DFT results

compound & space group & method & remark & ω$_{max}$(Γ) [cm^-1] \\
\hline
vesignieite (BaCu$_{3}$V$_{2}$O$_{8}$(OH)$_{2}$) & #12 & r2SCAN meta-GGA & has imaginary modes; without LO-TO splitting & 2732 \\
Ba2GeS3F2 & Pnma & r2SCAN meta-GGA & without LO-TO splitting & 466 \\